## rearranged a-Si₃N₄ slab with NH₂ and NH species, recoil ejection of H from the surface, 1.16 nm² slab at 0 K, outermost H with 1 bond to substrate N, launched at 5.724 eV along the outward normal, single run
r2SCAN molecular dynamics results
remark: a learned potential made the glass
F_restoring on H at t = 1.74 fs: 5.45 eV/Å
F_restoring on H at t = 4.16 fs: 4.35 eV/Å
F_restoring on H at t = 8.98 fs: 0.54 eV/Å
F_restoring on H at t = 16.58 fs: 0.00 eV/Å
F_restoring on H at t = 24.5 fs: 0.01 eV/Å